DFT results

Task: estimate the r2SCAN+rVV10 result for Ba5SrTe6 (C2/m).
Answer: formation energy from the elements -2.10 eV/atom